Computed values

formula; symmetry; case; method; remark; average transverse strain [%]
CoNiCu2; Pmm2; uniaxially strained by -1% along [100]; GGA-PBE; doubtful; 0.327